DFT results

formula & symmetry & functional & magnetic moment [μ_B/atom] \\
\hline
Co$_{2}$Pd$_{2}$Ni & I4mm & DFT (r2SCAN) & 1.01 \\